| Crystal | Space group | Method | Rigidity modulus [GPa] | Young's modulus E [GPa] |
|---|---|---|---|---|
| ZnIr2S4 | Fd-3m | DFT-r2SCAN | 55 | 144 |